Simulation summary

- Bi2Cd5O8 (#139): r2SCAN with spin-orbit coupling E_inv (r2SCAN, negative for inverted bands) -0.97 eV